Calculated properties

crystal; space group; method; result
Cu2ZnSiTe3S; Cm, no. 8; Boltzmann equation in r²SCAN+rVV10; "relative coherence contribution to the lattice thermal conductivity at room temperature (BTE, r2SCAN) 1.07 %; ratio of the largest to the smallest principal lattice thermal conductivity at room temperature in r2SCAN with van der Waals interactions 1.16; smallest principal value of the lattice thermal conductivity tensor at room temperature from r²SCAN with van der Waals interactions 5.86 W m-1 K-1; average frequency-normalised phonon broadening at room temperature from r2SCAN including dispersion interactions 1.6 %; BTE-calculated mean phonon thermal conductivity κph at room temperature using the r²SCAN functional 6.42 W m-1 K-1"
GdGaO3; Pnma; r²SCAN, with HSE06's ε∞; "highest Γ-point phonon frequency including LO–TO splitting 672 cm-1; birefringence Δn at zero frequency 0.22"